Relaxed structures from a DFT study of Cl on S's site beside Cl on S's site across the layer in free-standing monolayer 2H-WS2

They can include metastable forms and reference structures, such as a clean host or a free molecule. Learned potentials proposed many of the starting structures, and made any amorphous part.

A slab (Cl2S70W36, net moment 2 μB), relaxed in HSE06:
108
Lattice="18.9535 0 0 -9.4768 16.4142 0 0 0 19" pbc="T T F"
Cl 0.004 1.818 7.663
S 3.165 1.836 7.93
S 6.32 1.825 7.943
S 9.477 1.823 7.944
S 12.634 1.825 7.943
S 15.79 1.837 7.93
S 4.748 4.564 7.943
S 7.9 4.561 7.943
S 11.053 4.561 7.943
S 14.205 4.565 7.943
S -3.159 7.29 7.942
S 0 7.262 7.948
S 3.159 7.29 7.941
S 6.319 7.298 7.944
S 9.477 7.298 7.944
S 12.634 7.298 7.944
S -4.739 10.03 7.945
S -1.578 10.02 7.946
S 1.578 10.02 7.946
S 4.739 10.031 7.944
S 7.896 10.033 7.944
S 11.057 10.033 7.944
S -6.319 12.772 7.941
S -3.161 12.766 7.946
S 0 12.762 7.945
S 3.161 12.766 7.945
S 6.319 12.772 7.94
S 9.477 12.766 7.941
S -4.749 15.509 7.944
S -1.582 15.502 7.945
S 1.582 15.502 7.945
S 4.75 15.51 7.944
S -1.598 4.515 7.966
S 1.597 4.513 7.966
S -7.925 15.52 7.956
S 7.93 15.521 7.958
W 3.151 0.021 9.502
W 6.314 0.001 9.502
W 9.477 -0.001 9.502
W 12.641 0.002 9.501
W 15.804 0.022 9.501
W 0.005 0.116 9.501
W 1.574 2.648 9.501
W 4.746 2.743 9.502
W 7.898 2.736 9.502
W 11.055 2.737 9.502
W 14.207 2.743 9.502
W 17.378 2.655 9.504
W 0 5.43 9.503
W 3.177 5.472 9.502
W 6.324 5.473 9.502
W 9.476 5.473 9.502
W 12.629 5.474 9.503
W 15.776 5.472 9.503
W -4.737 8.206 9.503
W -1.577 8.191 9.503
W 1.578 8.191 9.502
W 4.737 8.206 9.502
W 7.897 8.21 9.502
W 11.056 8.21 9.502
W -6.317 10.948 9.502
W -3.158 10.939 9.502
W 0 10.935 9.502
W 3.159 10.939 9.502
W 6.317 10.948 9.501
W 9.477 10.945 9.501
W -4.743 13.683 9.502
W -1.58 13.677 9.502
W 1.581 13.677 9.502
W 4.744 13.683 9.501
W 7.903 13.67 9.501
W 11.051 13.67 9.501
S -1.598 4.516 11.041
S 1.597 4.512 11.038
S -7.925 15.519 11.046
S 7.928 15.52 11.043
S 3.163 1.835 11.074
S 6.319 1.825 11.061
S 9.477 1.823 11.06
S 12.634 1.825 11.061
S 15.788 1.836 11.074
S 4.748 4.564 11.062
S 7.9 4.56 11.062
S 11.053 4.56 11.062
S 14.205 4.564 11.063
S -3.159 7.291 11.064
S 0 7.262 11.057
S 3.159 7.29 11.064
S 6.319 7.298 11.06
S 9.476 7.298 11.06
S 12.634 7.298 11.061
S -4.739 10.031 11.06
S -1.578 10.02 11.059
S 1.579 10.02 11.058
S 4.739 10.031 11.059
S 7.896 10.034 11.06
S 11.057 10.034 11.06
S -6.32 12.772 11.062
S -3.161 12.766 11.058
S 0 12.762 11.059
S 3.162 12.766 11.058
S 6.32 12.773 11.062
S 9.477 12.767 11.061
S -4.749 15.509 11.06
S -1.582 15.502 11.059
S 1.583 15.502 11.059
S 4.751 15.51 11.058
Cl -0.003 1.818 11.337

A slab (Cl2S70W36, charge -1, net moment 1 μB), relaxed in r2SCAN+rVV10:
108
Lattice="19.0199 0 0 -9.5099 16.4717 0 0 0 19" pbc="T T F"
Cl 0.065 1.861 7.473
S 3.199 1.834 7.748
S 6.354 1.825 7.795
S 9.519 1.827 7.817
S 12.693 1.826 7.826
S 1.602 4.593 7.751
S 4.773 4.585 7.781
S 7.935 4.575 7.807
S 11.098 4.573 7.822
S 14.258 4.58 7.83
S -3.167 7.307 7.818
S -0.011 7.294 7.809
S 3.172 7.333 7.795
S 6.345 7.329 7.807
S 9.514 7.323 7.819
S 12.683 7.324 7.825
S -4.755 10.066 7.824
S -1.587 10.058 7.822
S 1.583 10.064 7.815
S 4.757 10.074 7.818
S 7.925 10.07 7.823
S 11.099 10.067 7.826
S -6.349 12.82 7.818
S -3.176 12.812 7.822
S 0.002 12.811 7.822
S 3.179 12.82 7.83
S 6.344 12.825 7.826
S 9.511 12.803 7.83
S -4.78 15.558 7.808
S -1.586 15.554 7.815
S 1.598 15.559 7.829
S 4.788 15.575 7.845
S 15.903 1.854 7.876
S -1.606 4.473 7.871
S -8.021 15.589 7.869
S 7.977 15.593 7.88
W 1.566 2.724 9.236
W 4.76 2.753 9.336
W 3.18 5.489 9.336
W 3.142 0.031 9.353
W 6.327 0.002 9.366
W 9.508 -0.001 9.381
W 12.692 0.003 9.397
W 15.868 0.012 9.427
W -0.047 0.203 9.446
W -1.448 2.601 9.449
W 7.924 2.743 9.37
W 11.1 2.74 9.385
W 14.246 2.767 9.399
W 0.011 5.445 9.355
W 6.343 5.492 9.36
W 9.509 5.49 9.378
W 12.676 5.494 9.389
W 15.826 5.493 9.396
W -4.746 8.234 9.387
W -1.584 8.219 9.38
W 1.581 8.221 9.366
W 4.752 8.234 9.37
W 7.924 8.235 9.379
W 11.097 8.237 9.385
W -6.336 10.989 9.387
W -3.17 10.98 9.384
W 0 10.976 9.38
W 3.169 10.978 9.381
W 6.338 10.988 9.386
W 9.512 10.977 9.39
W -4.767 13.734 9.38
W -1.588 13.727 9.38
W 1.586 13.726 9.387
W 4.765 13.735 9.398
W 7.935 13.698 9.4
W 11.086 13.704 9.396
S 6.321 1.835 10.923
S 9.503 1.83 10.94
S 3.109 1.871 10.877
S -1.58 4.515 10.925
S 1.592 4.495 10.873
S 4.75 4.572 10.907
S 7.918 4.573 10.932
S 11.088 4.575 10.946
S 0.006 7.276 10.925
S 3.164 7.299 10.923
S 6.335 7.315 10.932
S 9.507 7.319 10.942
S 12.68 7.326 10.949
S 1.583 10.049 10.936
S -4.752 10.067 10.948
S -1.582 10.055 10.942
S 4.752 10.059 10.941
S 7.922 10.06 10.947
S 11.1 10.064 10.949
S -3.176 12.818 10.941
S -0.004 12.808 10.943
S 3.17 12.808 10.948
S -7.973 15.594 10.923
S -4.787 15.582 10.924
S -1.599 15.562 10.936
S 1.583 15.557 10.948
S 12.677 1.832 10.963
S 15.856 1.869 10.97
S 14.252 4.587 10.959
S -3.162 7.318 10.957
S -6.338 12.82 10.957
S 6.341 12.808 10.963
S 9.514 12.795 10.96
S 7.965 15.547 10.966
S 4.764 15.561 10.972
Cl -0.181 1.729 11.527

A slab (Cl2S70W36, charge -1, net moment 3 μB), relaxed in r2SCAN+rVV10:
108
Lattice="19.0199 0 0 -9.5099 16.4717 0 0 0 19" pbc="T T F"
Cl 0.036 1.835 7.589
S 6.341 1.827 7.93
S 9.513 1.829 7.94
S 12.689 1.828 7.941
S 3.166 1.852 7.921
S -1.6 4.538 7.949
S 1.598 4.554 7.929
S 4.761 4.578 7.931
S 7.928 4.574 7.936
S 11.097 4.573 7.941
S 14.264 4.575 7.947
S -3.166 7.315 7.939
S -0.002 7.291 7.945
S 3.167 7.32 7.931
S 6.341 7.323 7.936
S 9.511 7.32 7.94
S 12.682 7.32 7.941
S -4.755 10.065 7.942
S -1.584 10.06 7.94
S 1.584 10.062 7.939
S 4.755 10.067 7.94
S 7.924 10.066 7.94
S 11.096 10.065 7.94
S -6.342 12.815 7.936
S -3.173 12.813 7.939
S 0.001 12.811 7.941
S 3.175 12.815 7.941
S 6.341 12.816 7.939
S 9.51 12.807 7.943
S -7.965 15.559 7.944
S -4.779 15.567 7.941
S -1.587 15.556 7.938
S 1.592 15.557 7.941
S 7.958 15.561 7.948
S 15.879 1.858 7.957
S 4.784 15.573 7.953
W 3.132 0.025 9.493
W 6.333 0 9.497
W 12.688 0.001 9.506
W 15.891 0.02 9.513
W -0.005 0.064 9.511
W -1.53 2.722 9.53
W 1.541 2.705 9.466
W 7.922 2.743 9.499
W 11.099 2.743 9.504
W 4.761 2.75 9.491
W 14.26 2.751 9.511
W -0.004 5.445 9.5
W 3.178 5.491 9.491
W 6.343 5.491 9.497
W 9.51 5.488 9.501
W 12.678 5.491 9.505
W 15.842 5.492 9.51
W -4.752 8.233 9.504
W -1.582 8.227 9.503
W 1.583 8.227 9.499
W 4.752 8.232 9.499
W 7.924 8.236 9.501
W 11.097 8.236 9.503
W -6.34 10.985 9.502
W -3.169 10.981 9.502
W 0 10.977 9.501
W 3.169 10.981 9.502
W 6.34 10.984 9.503
W 9.51 10.977 9.503
W -4.76 13.731 9.5
W -1.587 13.727 9.501
W 1.588 13.727 9.503
W 4.761 13.732 9.505
W 7.928 13.717 9.506
W 11.093 13.717 9.504
W 0.001 16.47 9.501
S 3.145 1.858 11.049
S 1.598 4.53 11.045
S 6.333 1.828 11.061
S 9.508 1.829 11.062
S 12.682 1.828 11.072
S 15.862 1.856 11.076
S -1.598 4.557 11.075
S 4.756 4.575 11.055
S 7.924 4.573 11.062
S 11.093 4.574 11.066
S 14.26 4.578 11.071
S -3.167 7.321 11.071
S 0.003 7.29 11.057
S 3.166 7.313 11.063
S 6.339 7.319 11.062
S 9.509 7.32 11.063
S 12.68 7.322 11.066
S -4.754 10.067 11.063
S -1.583 10.061 11.064
S 1.584 10.059 11.062
S 4.754 10.063 11.062
S 7.924 10.064 11.065
S 11.097 10.065 11.065
S -6.339 12.816 11.068
S -3.173 12.815 11.063
S 0 12.81 11.062
S 3.173 12.813 11.065
S 6.341 12.813 11.071
S 9.511 12.806 11.066
S -7.954 15.561 11.062
S -4.782 15.573 11.052
S -1.591 15.558 11.062
S 1.588 15.556 11.065
S 4.779 15.569 11.064
S 7.959 15.553 11.071
Cl -0.037 1.82 11.411

A slab (Cl2S70W36, charge -1, net moment 1 μB), relaxed in HSE06:
108
Lattice="18.9535 0 0 -9.4768 16.4142 0 0 0 19" pbc="T T F"
Cl 0.077 1.861 7.481
S 3.199 1.819 7.74
S 1.594 4.593 7.743
S 6.335 1.818 7.794
S 9.487 1.82 7.818
S 12.65 1.821 7.827
S 4.757 4.57 7.778
S 7.908 4.559 7.807
S 11.059 4.558 7.823
S 14.206 4.566 7.831
S -3.158 7.282 7.82
S -0.013 7.274 7.808
S 3.162 7.311 7.794
S 6.323 7.304 7.807
S 9.481 7.298 7.82
S 12.638 7.299 7.827
S -4.738 10.03 7.826
S -1.581 10.024 7.824
S 1.577 10.032 7.816
S 4.741 10.041 7.818
S 7.897 10.034 7.823
S 11.061 10.031 7.826
S -6.328 12.773 7.819
S -3.165 12.767 7.824
S 0.003 12.767 7.823
S 3.169 12.777 7.831
S 6.323 12.781 7.827
S 9.478 12.755 7.83
S -4.76 15.5 7.806
S -1.579 15.499 7.815
S 1.594 15.505 7.831
S 4.771 15.521 7.846
S 15.85 1.848 7.879
S -1.603 4.456 7.873
S -7.997 15.534 7.871
S 7.95 15.542 7.883
W 1.575 2.725 9.216
W 3.133 0.026 9.346
W 4.744 2.742 9.328
W 0.007 5.432 9.349
W 3.168 5.472 9.328
W 6.307 0.002 9.36
W 9.476 0 9.377
W 12.649 0.004 9.395
W 15.811 0.012 9.426
W -0.047 0.206 9.444
W -1.44 2.592 9.448
W 7.898 2.734 9.365
W 11.061 2.731 9.382
W 14.196 2.761 9.396
W 6.321 5.473 9.354
W 9.475 5.471 9.374
W 12.63 5.476 9.386
W 15.768 5.473 9.393
W -4.731 8.206 9.384
W -1.579 8.192 9.377
W 1.576 8.195 9.361
W 4.737 8.208 9.365
W 7.896 8.206 9.374
W 11.057 8.208 9.382
W -6.314 10.95 9.384
W -3.159 10.942 9.381
W 0 10.939 9.377
W 3.159 10.941 9.377
W 6.316 10.949 9.382
W 9.479 10.936 9.385
W 7.911 13.649 9.395
W -4.75 13.686 9.376
W -1.582 13.679 9.377
W 1.581 13.679 9.384
W 4.749 13.688 9.395
W 11.044 13.654 9.392
S 6.298 1.829 10.911
S 9.47 1.824 10.932
S 3.099 1.865 10.86
S -1.573 4.5 10.915
S 1.587 4.482 10.858
S 4.732 4.555 10.895
S 7.888 4.557 10.922
S 11.047 4.56 10.938
S -3.152 7.293 10.949
S 0.007 7.254 10.916
S 3.154 7.274 10.911
S 6.312 7.288 10.922
S 9.473 7.293 10.934
S 12.635 7.301 10.942
S -4.736 10.032 10.94
S -1.576 10.021 10.934
S 1.578 10.015 10.928
S 4.736 10.024 10.932
S 7.893 10.024 10.938
S 11.061 10.028 10.941
S -6.316 12.774 10.949
S -3.165 12.773 10.933
S -0.003 12.764 10.936
S 3.16 12.764 10.94
S -7.945 15.541 10.912
S -4.77 15.528 10.915
S -1.593 15.508 10.927
S 1.578 15.504 10.94
S 12.633 1.827 10.954
S 15.8 1.866 10.962
S 14.2 4.573 10.952
S 9.481 12.747 10.952
S 6.321 12.764 10.954
S 4.747 15.507 10.966
S 7.94 15.49 10.957
Cl -0.199 1.711 11.519

A slab (Cl2S70W36, charge -2), relaxed in r2SCAN+rVV10:
108
Lattice="19.0199 0 0 -9.5099 16.4717 0 0 0 19" pbc="T T F"
Cl 0.251 1.774 7.355
S 3.262 1.846 7.792
S 6.375 1.827 7.889
S 9.527 1.826 7.936
S 1.589 4.58 7.867
S 4.776 4.595 7.885
S 7.939 4.58 7.92
S 11.104 4.574 7.95
S -0.018 7.267 7.945
S 3.166 7.331 7.906
S 6.343 7.336 7.922
S 9.513 7.328 7.937
S -1.583 10.04 7.94
S -4.753 10.056 7.938
S 1.58 10.054 7.933
S 4.752 10.076 7.937
S 7.919 10.082 7.938
S 11.094 10.073 7.937
S -6.348 12.817 7.91
S -3.163 12.796 7.921
S 0.008 12.8 7.936
S 6.329 12.837 7.942
S 9.5 12.828 7.94
S -4.748 15.543 7.875
S -1.569 15.546 7.917
S -8.016 15.585 7.943
S 12.696 1.824 7.974
S 15.898 1.846 8.038
S 14.27 4.565 7.989
S -3.164 7.283 7.959
S 12.684 7.316 7.951
S 3.175 12.817 7.953
S 1.604 15.556 7.955
S 4.786 15.585 7.997
S 7.96 15.644 8.018
S -1.608 4.416 8.056
W 1.611 2.622 9.275
W 3.178 0.045 9.397
W 4.774 2.747 9.427
W 3.176 5.482 9.437
W -0.002 0.325 9.499
W 7.925 2.743 9.479
W 11.091 2.743 9.515
W -0.002 5.419 9.499
W 6.343 5.494 9.47
W 9.508 5.494 9.497
W 12.672 5.494 9.524
W -4.75 8.232 9.51
W -1.583 8.212 9.511
W 1.579 8.212 9.486
W 4.746 8.232 9.486
W 7.921 8.244 9.493
W 11.095 8.244 9.501
W -6.335 10.998 9.491
W -3.167 10.973 9.494
W -0.002 10.967 9.498
W 3.163 10.973 9.501
W 6.331 10.998 9.503
W 9.508 10.995 9.497
W -7.922 13.719 9.488
W -4.759 13.729 9.466
W -1.585 13.72 9.485
W 1.582 13.72 9.509
W 4.755 13.728 9.528
W 7.918 13.719 9.506
W -3.173 16.468 9.454
W -0.002 16.466 9.497
W 3.169 16.468 9.54
W 15.838 0.045 9.599
W 14.241 2.747 9.568
W 15.839 5.483 9.559
W 17.404 2.622 9.721
S 1.604 4.416 10.942
S 3.118 1.846 10.959
S 6.319 1.824 11.021
S 4.746 4.564 11.006
S 7.912 4.574 11.044
S 3.16 7.283 11.037
S 6.333 7.317 11.044
S -3.179 12.818 11.042
S -7.963 15.644 10.979
S -4.79 15.585 10.999
S -1.608 15.556 11.039
S 9.489 1.826 11.058
S 12.64 1.827 11.105
S -1.593 4.58 11.13
S 11.076 4.58 11.074
S 14.24 4.595 11.111
S -3.17 7.331 11.089
S 0.014 7.267 11.052
S 9.503 7.328 11.057
S 12.673 7.336 11.072
S 1.58 10.04 11.055
S -4.757 10.076 11.058
S -1.584 10.055 11.062
S 4.75 10.056 11.057
S 7.922 10.074 11.057
S 11.097 10.082 11.056
S -6.333 12.837 11.052
S -0.012 12.801 11.058
S 3.16 12.796 11.073
S 6.344 12.817 11.085
S 9.516 12.827 11.054
S 1.565 15.546 11.077
S 4.743 15.542 11.12
S 8.011 15.583 11.053
S 15.752 1.845 11.204
Cl -0.257 1.774 11.645

A slab (Cl2S70W36, charge -2, net moment 2 μB), relaxed in r2SCAN+rVV10:
108
Lattice="19.0199 0 0 -9.5099 16.4717 0 0 0 19" pbc="T T F"
Cl 0.251 1.974 7.251
S 3.202 1.82 7.993
S 1.593 4.606 7.993
S 4.768 4.582 8.035
S 6.355 1.819 8.051
S 9.526 1.826 8.089
S 12.713 1.825 8.119
S -1.6 4.466 8.145
S 7.937 4.573 8.072
S 11.108 4.569 8.099
S 14.276 4.561 8.126
S -3.165 7.295 8.101
S -0.015 7.299 8.074
S 3.169 7.338 8.051
S 6.344 7.331 8.072
S 9.516 7.323 8.09
S 12.685 7.315 8.101
S -4.757 10.064 8.097
S -1.587 10.06 8.09
S 1.585 10.072 8.08
S 4.76 10.081 8.089
S 7.927 10.079 8.099
S 11.093 10.072 8.101
S -6.359 12.827 8.101
S -3.175 12.811 8.09
S 0.006 12.814 8.091
S 3.185 12.827 8.105
S 6.353 12.842 8.119
S 9.504 12.827 8.126
S -8.026 15.597 8.145
S -4.78 15.553 8.074
S -1.579 15.552 8.08
S 1.607 15.561 8.105
S 15.951 1.851 8.196
S 4.807 15.586 8.151
S 7.995 15.633 8.196
W 1.478 2.682 9.402
W 3.131 0.015 9.619
W 6.331 -0.001 9.627
W 4.756 2.749 9.584
W 7.92 2.739 9.633
W -0.005 5.448 9.619
W 3.174 5.488 9.584
W 6.338 5.488 9.619
W 9.51 5.487 9.647
W 1.581 8.227 9.627
W 4.748 8.234 9.633
W 7.923 8.236 9.647
W 0 10.978 9.647
W -1.586 13.727 9.647
W 12.691 0 9.686
W 15.887 0.021 9.747
W 11.101 2.739 9.663
W 14.268 2.75 9.705
W 12.682 5.489 9.67
W 15.847 5.483 9.69
W -4.748 8.232 9.66
W -1.58 8.226 9.651
W 11.097 8.236 9.658
W -6.339 10.987 9.66
W -3.168 10.981 9.653
W 3.169 10.982 9.651
W 6.339 10.988 9.663
W 9.51 10.983 9.67
W -4.76 13.734 9.651
W 1.588 13.727 9.661
W 4.761 13.734 9.686
W 7.931 13.726 9.705
W 11.087 13.726 9.69
W 0.001 16.469 9.651
W 0.008 0.108 9.799
W -1.489 2.696 9.799
S 3.057 1.89 11.086
S 1.581 4.446 11.086
S 6.307 1.833 11.181
S 9.496 1.83 11.21
S 12.67 1.83 11.248
S 4.737 4.565 11.157
S 7.91 4.57 11.194
S 11.085 4.574 11.221
S 14.257 4.586 11.249
S -3.16 7.327 11.229
S 0.015 7.281 11.189
S 3.157 7.29 11.181
S 6.329 7.309 11.194
S 9.504 7.317 11.211
S 12.681 7.325 11.223
S 1.583 10.049 11.202
S -4.751 10.068 11.217
S -1.579 10.06 11.211
S 4.748 10.053 11.21
S 7.92 10.057 11.221
S 11.1 10.063 11.223
S -6.329 12.815 11.229
S -3.172 12.818 11.211
S -0.005 12.808 11.212
S 3.164 12.803 11.227
S 6.336 12.801 11.248
S 9.516 12.798 11.248
S -4.781 15.588 11.189
S -1.6 15.562 11.202
S 1.575 15.554 11.227
S 15.841 1.861 11.298
S -1.573 4.583 11.255
S 7.949 15.533 11.297
S -7.912 15.562 11.255
S 4.756 15.557 11.265
Cl -0.172 1.731 11.749

A slab (Cl2S70W36, charge -2), relaxed in HSE06:
108
Lattice="18.9535 0 0 -9.4768 16.4142 0 0 0 19" pbc="T T F"
Cl 0.279 1.757 7.356
S 3.269 1.835 7.786
S 6.36 1.822 7.891
S 9.498 1.819 7.94
S 1.581 4.575 7.865
S 4.763 4.582 7.885
S 7.916 4.565 7.924
S 3.158 7.308 7.91
S 6.324 7.312 7.925
S 9.483 7.304 7.942
S -4.736 10.021 7.944
S -1.577 10.005 7.947
S 1.577 10.021 7.939
S 4.739 10.043 7.941
S 7.893 10.048 7.943
S 11.057 10.038 7.943
S -6.328 12.774 7.917
S -3.151 12.751 7.926
S 0.011 12.756 7.942
S 9.469 12.782 7.943
S -7.992 15.533 7.948
S -4.723 15.486 7.874
S -1.558 15.491 7.92
S 12.654 1.818 7.985
S 14.223 4.548 8
S 11.068 4.558 7.957
S -0.017 7.245 7.95
S -3.153 7.256 7.969
S 12.641 7.291 7.958
S 3.167 12.775 7.961
S 6.31 12.795 7.951
S 1.601 15.501 7.962
S 4.769 15.532 8.008
S 7.928 15.6 8.027
S 15.842 1.838 8.056
S -1.602 4.395 8.07
W 1.622 2.619 9.258
W 3.175 0.044 9.389
W 4.763 2.738 9.42
W 3.167 5.463 9.433
W -0.002 0.328 9.501
W 7.902 2.734 9.478
W 11.051 2.734 9.518
W 0 5.405 9.499
W 6.324 5.476 9.468
W 9.477 5.476 9.498
W 12.629 5.476 9.529
W -4.733 8.205 9.512
W -1.576 8.185 9.513
W 1.576 8.185 9.485
W 4.733 8.205 9.484
W 7.896 8.216 9.493
W 11.057 8.216 9.503
W -3.155 10.936 9.495
W 0 10.93 9.499
W 3.155 10.935 9.502
W -6.312 10.959 9.492
W 6.312 10.959 9.504
W 9.477 10.957 9.498
W -4.741 13.683 9.464
W -1.578 13.672 9.485
W 1.577 13.672 9.512
W 4.74 13.683 9.532
W 7.9 13.674 9.508
W 11.054 13.674 9.489
W -3.157 16.41 9.45
W 0 16.409 9.498
W 3.156 16.41 9.546
W 15.777 0.042 9.61
W 14.191 2.737 9.576
W 15.787 5.462 9.565
W 17.329 2.618 9.743
S 3.112 1.839 10.943
S 1.603 4.396 10.93
S 6.3 1.819 11.011
S 4.731 4.548 10.997
S 7.885 4.558 11.038
S 0.017 7.245 11.048
S 3.153 7.256 11.029
S 6.313 7.291 11.038
S -6.31 12.795 11.046
S -3.168 12.775 11.036
S -4.769 15.533 10.989
S -1.602 15.502 11.034
S -7.928 15.599 10.971
S 9.455 1.82 11.055
S 12.592 1.822 11.105
S -1.581 4.577 11.135
S 11.037 4.565 11.072
S 14.19 4.581 11.111
S -3.158 7.308 11.088
S 9.471 7.304 11.053
S 12.629 7.312 11.071
S -4.739 10.043 11.055
S -1.577 10.021 11.059
S 1.577 10.005 11.051
S 4.736 10.021 11.053
S 7.897 10.038 11.053
S 11.06 10.048 11.052
S -0.011 12.756 11.055
S 3.15 12.751 11.071
S 6.328 12.774 11.08
S 9.485 12.781 11.053
S 1.557 15.491 11.076
S 4.722 15.485 11.124
S 7.99 15.53 11.051
S 15.682 1.834 11.213
Cl -0.285 1.752 11.644

A slab (Cl2S70W36, charge +1, net moment 1 μB), relaxed in HSE06:
108
Lattice="18.9535 0 0 -9.4768 16.4142 0 0 0 19" pbc="T T F"
Cl 0 1.824 7.73
S 3.14 1.845 7.949
S 6.315 1.826 7.938
S 9.477 1.825 7.939
S 12.638 1.826 7.939
S -1.589 4.532 7.95
S 1.588 4.533 7.95
S 4.746 4.565 7.936
S 7.899 4.56 7.938
S 11.054 4.56 7.939
S 14.206 4.564 7.936
S -3.16 7.292 7.939
S 0 7.276 7.941
S 3.16 7.292 7.938
S 6.319 7.297 7.939
S 9.476 7.295 7.939
S 12.634 7.297 7.939
S -4.74 10.03 7.939
S -1.58 10.026 7.941
S 1.579 10.026 7.942
S 4.739 10.031 7.94
S 7.896 10.029 7.939
S 11.056 10.029 7.939
S -6.322 12.767 7.938
S -3.164 12.769 7.941
S 0 12.767 7.941
S 3.163 12.769 7.942
S 6.321 12.767 7.94
S 9.476 12.757 7.937
S -7.926 15.508 7.95
S -4.756 15.512 7.941
S -1.584 15.505 7.941
S 1.584 15.505 7.942
S 4.755 15.512 7.943
S 15.813 1.845 7.95
S 7.925 15.508 7.951
W 3.136 0.013 9.499
W 6.308 0.005 9.498
W 9.476 0.002 9.498
W 12.645 0.005 9.499
W 15.816 0.013 9.5
W 0 0.069 9.5
W -1.52 2.701 9.5
W 1.519 2.701 9.499
W 4.745 2.75 9.498
W 7.896 2.737 9.498
W 11.057 2.737 9.498
W 14.208 2.75 9.5
W 0 5.446 9.499
W 3.174 5.47 9.499
W 6.321 5.474 9.498
W 9.476 5.472 9.498
W 12.631 5.474 9.498
W 15.778 5.471 9.499
W -4.739 8.206 9.498
W -1.579 8.197 9.498
W 1.578 8.197 9.498
W 4.738 8.206 9.498
W 7.898 8.207 9.498
W 11.055 8.207 9.498
W -6.32 10.943 9.498
W -3.161 10.942 9.498
W 0 10.94 9.498
W 3.161 10.942 9.499
W 6.319 10.943 9.499
W 9.476 10.938 9.499
W -4.747 13.684 9.498
W -1.582 13.68 9.498
W 1.582 13.68 9.498
W 4.747 13.684 9.5
W 7.906 13.665 9.5
W 11.047 13.665 9.499
S 3.141 1.845 11.049
S 15.813 1.846 11.05
S -1.589 4.533 11.049
S 1.589 4.533 11.049
S -7.925 15.507 11.049
S 7.925 15.507 11.05
S 6.316 1.826 11.058
S 9.476 1.825 11.057
S 12.637 1.826 11.059
S 4.747 4.565 11.061
S 7.899 4.56 11.057
S 11.053 4.561 11.058
S 14.206 4.565 11.062
S -3.161 7.293 11.058
S 0 7.277 11.056
S 3.16 7.292 11.058
S 6.319 7.297 11.057
S 9.476 7.295 11.057
S 12.633 7.297 11.058
S -4.739 10.031 11.056
S -1.58 10.026 11.055
S 1.579 10.026 11.055
S 4.739 10.03 11.057
S 7.897 10.028 11.058
S 11.056 10.028 11.058
S -6.321 12.767 11.058
S -3.164 12.769 11.054
S -0.001 12.767 11.055
S 3.163 12.769 11.055
S 6.32 12.767 11.059
S 9.477 12.756 11.062
S -4.755 15.512 11.056
S -1.584 15.505 11.054
S 1.583 15.505 11.055
S 4.754 15.512 11.057
Cl 0 1.824 11.27

A slab (Cl2S70W36), relaxed in HSE06:
108
Lattice="18.9535 0 0 -9.4768 16.4142 0 0 0 19" pbc="T T F"
Cl -0.003 1.822 7.587
S 6.31 1.826 7.938
S 9.476 1.823 7.942
S 12.642 1.826 7.938
S 4.753 4.567 7.936
S 7.9 4.558 7.942
S 11.053 4.558 7.942
S 14.2 4.567 7.936
S -3.159 7.287 7.938
S 0 7.265 7.942
S 3.158 7.287 7.938
S 6.319 7.298 7.941
S 9.476 7.295 7.942
S 12.634 7.298 7.942
S -4.739 10.03 7.942
S -1.58 10.022 7.945
S 1.579 10.022 7.946
S 4.738 10.03 7.942
S 7.895 10.028 7.942
S 11.058 10.028 7.942
S 9.476 12.749 7.936
S -6.325 12.771 7.938
S -3.167 12.771 7.946
S 0 12.766 7.944
S 3.166 12.771 7.946
S 6.323 12.77 7.938
S -4.764 15.517 7.942
S -1.588 15.506 7.946
S 1.587 15.506 7.946
S 4.763 15.516 7.943
S 3.117 1.859 7.962
S 15.835 1.859 7.962
S -1.59 4.506 7.962
S 1.589 4.505 7.962
S -7.949 15.52 7.962
S 7.948 15.52 7.962
W 3.131 0.016 9.5
W 6.301 0.006 9.5
W 9.476 0.002 9.5
W 12.651 0.006 9.5
W 15.822 0.015 9.5
W 0 0.152 9.5
W -1.447 2.659 9.5
W 1.445 2.658 9.5
W 7.894 2.733 9.5
W 11.059 2.733 9.5
W 4.75 2.762 9.5
W 14.203 2.761 9.5
W 0 5.439 9.5
W 3.187 5.468 9.5
W 6.324 5.474 9.5
W 9.476 5.471 9.5
W 12.629 5.474 9.5
W 15.766 5.468 9.5
W -4.735 8.205 9.5
W -1.577 8.189 9.5
W 1.577 8.189 9.5
W 4.735 8.205 9.5
W 7.897 8.207 9.5
W 11.056 8.206 9.5
W -6.318 10.946 9.5
W -3.162 10.941 9.5
W 0 10.938 9.5
W 3.161 10.941 9.5
W 6.317 10.946 9.5
W 9.476 10.935 9.5
W -4.752 13.689 9.5
W -1.583 13.68 9.5
W 1.582 13.68 9.5
W 4.751 13.689 9.5
W 7.913 13.654 9.5
W 11.039 13.655 9.5
S 3.117 1.859 11.038
S 15.835 1.859 11.038
S -1.59 4.506 11.039
S 1.589 4.505 11.038
S -7.949 15.52 11.039
S 7.948 15.52 11.038
S 6.31 1.826 11.062
S 9.476 1.823 11.058
S 12.642 1.826 11.062
S 4.753 4.567 11.064
S 7.9 4.558 11.059
S 11.053 4.558 11.059
S 14.2 4.567 11.064
S -3.158 7.287 11.062
S 0 7.265 11.058
S 3.158 7.287 11.062
S 6.319 7.298 11.059
S 9.476 7.295 11.059
S 12.634 7.298 11.059
S -4.739 10.03 11.058
S -1.58 10.022 11.055
S 1.579 10.022 11.055
S 4.738 10.03 11.058
S 7.895 10.028 11.059
S 11.058 10.028 11.059
S 9.476 12.749 11.064
S -6.325 12.771 11.062
S -3.167 12.771 11.055
S -0.001 12.766 11.056
S 3.166 12.771 11.055
S 6.323 12.77 11.062
S -4.764 15.516 11.058
S -1.588 15.506 11.055
S 1.587 15.506 11.055
S 4.763 15.516 11.058
Cl -0.002 1.823 11.413
